DFT results

YScPd2 (P4/mmm) was studied in r2SCAN meta-GGA, where its states at the Fermi level per eV per atom of its element (Y 4d) equals 0.65, its states at the Fermi level per eV per atom of its element (Sc 3d) equals 0.74 and its states at the Fermi level per eV per atom of its element (Pd 4d) equals 0.17.

Within r2SCAN meta-GGA, MoSb2 (C2/m) is found to have a states at the Fermi level per eV per atom of its element (Mo 4d) of 0.62, a states at the Fermi level per eV per atom of its element (Sb 5s) of 0.025 and a states at the Fermi level per eV per atom of its element (Sb 5p) of 0.13.

CuPd5Fe2 (I4/mmm) was studied in r2SCAN meta-GGA, where its states at the Fermi level per eV per atom of its element (Fe 3d) equals 0.26, its states at the Fermi level per eV per atom of its element (Pd 4d) equals 0.31 and its states at the Fermi level per eV per atom of its element (Cu 3d) equals 0.070.

Within r2SCAN meta-GGA, YCo2RuGa4 (R-3m) is found to have a states at the Fermi level per eV per atom of its element (Y 4d) of 0.62, a states at the Fermi level per eV per atom of its element (Co 3d) of 0.72, a states at the Fermi level per eV per atom of its element (Ru 4d) of 0.48, a states at the Fermi level per eV per atom of its element (Ga 4s) of 0.012 and a states at the Fermi level per eV per atom of its element (Ga 4p) of 0.15.

Within r2SCAN meta-GGA, SnGa3Ca2 (Cm) is found to have a states at the Fermi level per eV per atom of its element (Ca 3d) of 0.35, a states at the Fermi level per eV per atom of its element (Ga 4s) of 0.072, a states at the Fermi level per eV per atom of its element (Ga 4p) of 0.26, a states at the Fermi level per eV per atom of its element (Sn 5s) of 0.049 and a states at the Fermi level per eV per atom of its element (Sn 5p) of 0.29.

Within r2SCAN meta-GGA, CoBaN3 (Cmcm) is found to have a states at the Fermi level per eV per atom of its element (Ba 5d) of 0.055, a states at the Fermi level per eV per atom of its element (Co 3d) of 0.35 and a states at the Fermi level per eV per atom of its element (N 2p) of 0.16.

Sc4AuSeS2 (P2/m) was studied in r2SCAN meta-GGA, where its states at the Fermi level per eV per atom of its element (Au 5d) equals 0.062, its states at the Fermi level per eV per atom of its element (Sc 3d) equals 0.93, its states at the Fermi level per eV per atom of its element (Se 4p) equals 0.079 and its states at the Fermi level per eV per atom of its element (S 3p) equals 0.069.

Cu2SrSi (R-3m) was studied in r2SCAN meta-GGA, where its states at the Fermi level per eV per atom of its element (Sr 4d) equals 0.50, its states at the Fermi level per eV per atom of its element (Cu 3d) equals 0.066 and its states at the Fermi level per eV per atom of its element (Si 3p) equals 0.24.